r²SCAN gives a Zn atom (bonded to 4 O; 3.99 Å from the defect) at an O vacancy (charge 0; the missing O was bonded to 1 In, 1 Ga and 2 Zn; nearest metals Ga at 1.5 Å, Zn at 1.7 Å, In at 2.3 Å, Zn at 2.6 Å and Zn at 3.3 Å) in am-InGaZnO4 (remark: such values missed their lab check; a learned potential made the glass) a ⁶⁷Zn NQCC (C_Q) of 17.5 MHz and a η (EFG) of 0.77.